DFT results

| Crystal | Symmetry | Case | Functional | Remark | Result |
|---|---|---|---|---|---|
| interstitial-type O defect near the boundary of non-crystalline Al$_{2}$O$_{3}$ on non-crystalline InGa$_{3}$Zn$_{2}$O$_{8}$ | - | 0.2 Å into amorphous Al$_{2}$O$_{3}$ from interface 1, bonded to 1 Ga + 1 O at charge +1 and to 2 Ga + 1 Zn at charge -2 | HSE06 | one site in one model; this method missed its lab check | isotropic 17O hyperfine splitting constant of the atom bearing the most spin density, in the +1 charge state -54.3 MHz |
| ordered Hf$_{0.5}$Zr$_{0.5}$O$_{2}$ | Pc | $\mathrm{Sc_{Hf}}$-$\mathrm{N_{O}}$ associate, atomically ordered alloy, global-minimum geometry for each charge state q | r2SCAN | its two charges lie on unlike sites or axes; not checked against measurements | (+1/0) level relative to the valence band maximum 1.31 eV; pressure dependence of the (+1/0) level above E$_{V}$, d(E$_{T}$ − E$_{V}$)/dP -2 meV/GPa; linear pressure coefficient of E$_{CBM}$ − ε(+1/0) 15 meV/GPa |
| bilayer of BiTeI (Te-Bi-I from the bottom) on BiTeI (I-Bi-Te from the bottom) in AcB CbA stacking | - | anion positions in capital letters, lowest atomic plane first | optB86b-vdW | not checked against measurements; sensitive to the choice of valence shells | interlayer distance between facing atomic planes 3.207 angstrom |
| 4H-SiC | - | $\mathrm{P_{Si}}$-$\mathrm{Al_{Si}}$ associate, 4H structure, charge state 0, at the silicon site coordinated by 4 carbon atoms at 1.88 to 1.89 Å | r2SCAN | such values missed their lab check | average initial-state Si 2p core-level shift (CLS, binding-energy scale) from pristine bulk for 2 atoms in the shell 4.1 Å from the defect center, lower in value of the shell's 2 environments -0.19 eV; initial-state ΔE$_{B}$(Si 2p) w.r.t. perfect crystal (one atom at r = 4.1 Å from defect center, higher-valued of 2 site types at this r) 0.19 eV; initial-state shift in Si 2p core-electron binding energy (ΔCEBE) from its perfect-crystal value, for a single atom 4.6 Å from the defect center -0.19 eV |
| amorphous gallium zinc oxide with an atomic Ga:Zn ratio of 1:2 | - | Zn atom (bonded to 3 O and 1 H; to 4 O without the defect; 1.95 Å from the defect) at an O vacancy holding two H (charge +2; as one H on metal and a hydroxyl; the missing O was bonded to 1 Ga and 3 Zn; nearest metals Ga at 1.7 Å, Zn at 2.1 Å, Zn at 2.3 Å, Zn at 2.9 Å and Ga at 3.4 Å) | r2SCAN | such values missed their lab check; a learned potential made the glass | ⁶⁷Zn quadrupolar coupling constant C_Q 38.8 MHz; quadrupolar asymmetry parameter η$_{Q}$ 0.55 |
| layered hexagonal (held flat) AlN with Sr on 25% of the cation sites and Ti on 25% of the cation sites | - | stress-free, one quasi-random Al24Sr12Ti12N48 cell | HSE06 on r2SCAN+rVV10 geometries | this method missed its lab check | computed band gap (counting any defect levels) 1.6 eV |
| monoclinic HfO$_{2}$ | - | $\mathrm{Y_{Hf}}$-$\mathrm{Nb_{Hf}}$ associate, charge -1, spin 1/2, about C1 symmetry, nucleus: O with 3 Hf at 2.10 to 2.28 Å and 1 Nb at 2.22 Å, 2.22 Å from the atom with the most spin | PBEsol on HSE06 geometries | - | isotropic part of the ¹⁷O hyperfine tensor 0.96 MHz; anisotropic ¹⁷O hyperfine coupling constant b (A∥ = a + 2b) -3.42 MHz; net unpaired spin inside the atomic Voronoi polyhedron 0.034 electrons |
| Ir(111) with fcc-site O at one-quarter-monolayer coverage in a (2×2) arrangement | - | band of the symmetric C-H stretch of CH3 bonded to Pt (3 modes per cell) at the reacting site after the step Pt(MeCp)Me3 → C9H15Pt* + H* (Pt(MeCp)Me3 dissociates at a C-H bond of the ring's methyl), computational cell 1.0 nm² in area | PBEsol | such values missed their lab check in r2SCAN+rVV10; the product may have lower forms | intensity-weighted mean harmonic frequency 2955 1/cm |
| CH2CHCH2 adsorbed on Si-terminated PtSi(011) (axes b < a < c) precovered with 15.8 Si per nm² | - | 1.58 nm² cell | rev-vdW-DF2 | the surface itself rearranges; the search may have missed a lower arrangement of the layer | adsorbate net charge from Bader charge analysis -1.81 e; adsorption-induced work function change -0.28 eV; highest unscaled harmonic adsorbate frequency ω$_{max}$ 2968 1/cm |
| product complex of the gas-phase ligand exchange WH2Cp2 + BCl3 → WHCp2Cl + BHCl2 | - | singlet state | ωB97X-D3(BJ) | - | entropy relative to the separated reactants at 298 K and 1 bar -161.0 J/(mol K); Hirshfeld partial charge summed over the first reactant's atoms 0.34 e |
| gas-phase ligand-exchange TS for SnCl$_{2}$ + SiF$_{4}$ → SnClF + SiClF$_{3}$ | - | 2-step reaction in the singlet state, step 2 | ωB97X-D3(BJ) | - | d(Sn–Cl) for the bond broken by the reaction 2.90 angstrom; Mayer bond order of the reaction's scissile Sn–Cl bond 0.25; d(Si–F) for the bond broken by the reaction 2.38 angstrom; Mayer bond order of the reaction's scissile Si–F bond 0.19; tin–fluorine distance for the bond that the reaction forms 1.99 angstrom; MBO of the Sn–F bond that forms in the reaction 0.63 |
| AlSb:O (F-43m, [O] = 1.1×10²¹ cm⁻³, 6.25% of the Sb sublattice) | - | neutral dopants repeated periodically, r2SCAN-rVV10 lattice constants of the undoped host, site symmetry 3m, SOC neglected | r2SCAN | not checked against measurements | computed energy gap change due to doping, between the band edges of host character 0.087 eV |
| 2H-WSe$_{2}$ | P6$_{3}$/mmc | $\mathrm{Re_{W}}$, 2H polytype, at the measured lattice, charge -1, atom: Re with 6 Se at 2.46 to 2.55 Å and 2 W at 3.01 to 3.02 Å, part of the defect | r2SCAN ΔSCF | such values missed their lab check, which had only other elements; the frozen core may make Re's shifts too large | Re 4f core-level shift with respect to Re_W in the +1 charge state -1.47 eV; initial-state Re 4f binding-energy shift with respect to the Re_W defect with charge +1 -1.45 eV; final-state contribution to the Re 4f core-level shift relative to Re on the W site in charge state +1 -0.02 eV |
| AlN | - | $\mathrm{Y_{Al}}$-$\mathrm{Y_{Al}}$ associate, charge -1, spin 1/2, about Cs symmetry, nucleus: Y with 5 N at 2.15 to 3.03 Å, part of the defect and with the most spin, mean of 2 alike | HSE06 | - | net unpaired spin inside the atomic Voronoi polyhedron 0.238 electrons; site-projected net spin of s character (PAW sphere) 0.011 electrons; N$_{p}$↑ − N$_{p}$↓ in the atom's PAW sphere 0.076 electrons; d contribution to the site's PAW-sphere spin magnetisation 0.139 electrons; f-electron spin density integrated over the atomic PAW sphere 0.011 electrons |
| hydroxylated monoclinic ZrO2(-111), with 4.5 bridging OH per nm² | - | Hf atom (in C10H10ClHf; bonded to Cl and 10 C, and to O of the surface) of reacted HfCp2Cl2 (split into C10H10ClHf (on O) and Cl (on Zr)), coverage 0.75 per nm² | HSE06 ΔSCF on r2SCAN+rVV10 geometries | its lab check passed, but had no case like this; its calibration, in a metal, may not carry over; other products may be lower; less sure for a transition metal in a compound | Hf 4f7/2 binding energy (referenced to the vacuum level of the adsorbate-free surface, calibrated to one measured line) 21.47 eV |
| a-InGaZnO (In:Ga:Zn = 10:1:1) | - | In atom (bonded to 6 O at 2.12 to 2.27 Å), quenched structure 6, no defects | r2SCAN with semicore states | such values missed their lab check, which had only other elements; a learned potential made the glass | ¹¹⁵In quadrupolar coupling constant C_Q 207 MHz |
| wurtzite ZnO alloyed with Be at 25% of the cation sites | - | (0001) thin film under +2% biaxial strain, one quasirandom Zn$_{36}$Be$_{12}$O$_{48}$ supercell | r2SCAN+rVV10 | - | average Bader charge of Be 1.76 e |
| W(110), with half a layer of O in threefold hollows (2×1) | - | surface W atom (bonded to 2 O, H and 10 W; 1.2 Å below the adsorbate-free surface's top heavy atom; one of 2 alike) beside the adsorbed product of the step H2 → H* + H* (H2 dissociates at a bond to H), coverage 0.88 per nm² | r2SCAN on r2SCAN+rVV10 geometries | the product may have lower forms | Bader effective charge of tungsten in the ground state 0.76 e; q$_{Bader}$(W) with the core hole (hole charge included) 0.20 e |
| clean (110)-oriented GaAs surface | - | surface As atom (bonded to 3 Ga, and to Ti of the adsorbate; 0.4 Å below the adsorbate-free surface's top heavy atom) beside intact adsorbed TiCl4, areal coverage of 0.74 per square nanometer | r2SCAN ΔSCF on r2SCAN+rVV10 geometries | its lab check passed, but had no case like this | As 3d5/2 core-level shift with respect to the substrate line 0.15 eV; initial-state component of the As 3d5/2 binding energy shift with respect to the substrate line 0.02 eV; As 3d5/2 XPS shift due to final-state effects, measured from the substrate's own peak 0.13 eV |
| Si | - | $\mathrm{Be_{Si}}$, charge -1, spin 1/2, about Cs symmetry, nucleus: Si with 4 Si at 2.36 to 2.38 Å, 5.78 Å from the atom with the most spin, mean of 2 alike | r2SCAN on HSE06 geometries | probably depends on the cell's size | net unpaired spin inside the atomic Voronoi polyhedron 0.031 electrons |
| yttrium interstitial in amorphous Ta$_{39}$Al$_{14}$N$_{47}$ | - | initially placed in the largest voids and relaxed, averaged over sites | PBEsol on r2SCAN geometries | the same calculation in r2SCAN missed its lab check; a learned potential made the glass; other atoms move most in some hops; single hops understate the barrier to diffusion | min E$_{m}$ (single hop) 1.93 eV; E$_{sol}$ at the TS of the minimum-barrier hop (vs. bulk Y) 1.29 eV |
| ZnInGaO4 | R3m | Au on In's site, ordered model, charge +2, no free-carrier scattering, 1e20 defects/cm³ | PBEsol (partly with r2SCAN force constants) + T-matrix and Boltzmann transport | the same calculation in r2SCAN missed its lab check on dopants that give free carriers; the defect's scattering is probably a little low; the change in the bonds probably reaches beyond the atoms calculated; the real, disordered material conducts heat much less well | mean inverse phonon lifetime at 0.5 THz from defect-induced force-constant changes alone 0.037 ns⁻¹; mean inverse phonon lifetime at 1 THz from defect-induced force-constant changes alone 0.56 ns⁻¹; mean inverse phonon lifetime at 1.5 THz from defect-induced force-constant changes alone 3.0 ns⁻¹ |
| shorted metal-ferroelectric-metal structure of Pca2_1 ZrO$_{2}$(111) with Ru(0001) as top and bottom electrodes | - | 6 cation planes thick, hcp Ru strained to fit the film, abrupt single-domain model, polarization counted from cubic fluorite, with 1/2 O added for each outermost cation at its top interface, polarized toward the top interface | RPBE on r2SCAN+rVV10 geometries | the same calculation in HSE06 missed its lab check | n-type SBH (polarization away from the interface) 1.50 eV; conduction-band offset from the electrode Fermi level (P toward the interface) 1.97 eV; depth of the valence-band maximum below the electrode Fermi level (P away from the interface) 2.44 eV; hole barrier height for polarization directed toward the interface 1.97 eV |
| normal-density amorphous SiO$_{2}$ prepared by bond switching with a single Mo interstitial | - | defect charge 0, energetically preferred site of each cell, arithmetic mean over cells | r2SCAN | the glass is a bond-switching model | QTAIM charge of Mo 0.99 e; total magnetic moment 4 μB |
| reconstructed, unterminated β-Si$_{3}$N$_{4}$(0001) slab | - | one impact of a neutral 50 eV Ar atom, perpendicular impact, aimed 0.67 Å laterally from a N atom 0.5 Å beneath the top and 1.64 Å from a Si atom 0.9 Å beneath the top, 0 K slab, at the instant of greatest force on the projectile | r2SCAN | not checked against measurements; one trajectory, not a mean | potential energy V (zero for the slab at rest with the projectile far away) 9.83 eV |
| amorphous indium gallium oxide with an atomic In:Ga ratio of 1:5 | - | O atom (of a hydroxyl; neighbours Ga at 1.92 Å (which has 4 O), In at 2.24 Å (5 O); H at 0.996 Å; 1.0 Å from the defect) at interstitial H (charge -1; as a hydroxyl; nearest metals Ga at 2.6 Å, In at 2.7 Å, Ga at 2.8 Å, Ga at 2.9 Å and Ga at 3.2 Å) | r2SCAN | such values missed their lab check; a learned potential made the glass; metals trap two of the electrons, and in HSE06 such forms are almost never as stable as charge +1; includes a lasting rearrangement of the glass | oxygen-17 quadrupolar coupling C_Q 6.78 MHz; quadrupolar asymmetry parameter η$_{Q}$ 0.30 |
| a-InGaZnO (In:Ga:Zn = 1:4:1) | - | Ga atom (bonded to 4 O; 2.39 Å from the defect) at interstitial H (charge +1; as a hydroxyl; nearest metals Ga at 2.3 Å, Ga at 2.4 Å, Zn at 2.5 Å, Zn at 2.6 Å and Ga at 3.1 Å) | r2SCAN | not checked against measurements; a learned potential made the glass; without the cell's charged background, about 0.2 eV higher per unit of positive charge; with the core hole its sign may differ | Ga 1s XPS binding energy shift (initial-state approximation) referenced to the mean of all Ga sites in the defect-free film 0.29 eV; Ga 1s binding energy shift in the initial-state approximation, relative to the same atom without the defect 0.28 eV |
| added argon atom in amorphous Ti$_{35}$Al$_{15}$N$_{50}$ | - | no ZPVE, mean of per-cell values | PBEsol on rescaled r2SCAN geometries | not checked against measurements; a site's energy may be too low, if the glass itself settled; a cell of the glass isn't fully settled; the settled glass's own saddles weren't calculated, which makes the barrier unsure; a most stable site has a host atom moved to another place, and a lower one may have been missed; an unconverged hop may be higher; the glass itself settled at a site, which makes this unsure; for H in metallic glasses such barriers are mostly above the measured ones; a learned potential made the glass | E$_{a}$ for diffusion 4.87 eV |
| gaseous Pt(OH)(dmap)⁺ | - | doublet, cation of: (1-dimethylamino-2-propoxo)(hydroxo)platinum | ωB97X-D3(BJ) | - | center-to-ligand d$_{min}$(Pt–O) 1.873 angstrom; maximum centre-to-ligand Pt–O distance 1.902 angstrom; Pt–N separation 1.991 angstrom; narrowest N–Pt–O angle 87 deg; largest N–Pt–O bond angle 93 deg; O-Pt-O bond angle 178 deg |
| amorphous SiO2 with 4.1 OH per nm² | - | band of the symmetric C-H stretch of CH2 bonded to C and N (the higher in wavenumber of 2 such; one mode per cell) at the reacting site before the step (O)2Hf(NEtMe)2* + H2O → (O)2Hf(NEtMe)(OH)* + HNEtMe (earlier: Hf(NEtMe)4 binds at O-H and loses NEtMe as HNEtMe, then the grafted group loses NEtMe as HNEtMe to another O-H), 1.5 nm² cell | r2SCAN+rVV10 | such values missed their lab check in r2SCAN+rVV10; one small patch, and a learned potential made the glass | harmonic vibrational frequency 2974 1/cm; anharmonic wavenumber ν̃_anh (Morse approximation) 2844 1/cm; harmonic wavenumber after deuteration (H → D) 2163 1/cm |
| amorphous phase of Y$_{2}$Si$_{2}$O$_{7}$ | - | one H2O molecule, lowest-energy site in one cell, centered 2.37 Å from the nearest atom of the pristine glass, shortest contact H–O 1.75 Å | r2SCAN+rVV10 | not checked against measurements; a learned potential made the glass; for the intact gas, which may also react with the glass | E(host + dissolved gas) − E(host) − E(free gas) -1.11 eV; ΔZPE of dissolution 0.13 eV |
| zinc-blende AlAs | F-43m | vacancy of Al, net spin 2 μB at charge +1 and 3 μB at charge 0, in a metastable form at charge +1 | HISS | the same atoms are lower as another defect; may be a broken-symmetry spin state; the spin is unsure; such values missed their lab check | photon energy of vertical emission on electron capture at charge +1, if radiative 1.81 eV; vertical electron photoionization energy of the defect in charge state 0 2.34 eV; vertical optical transition energy for hole ionization at q = +1 0.56 eV |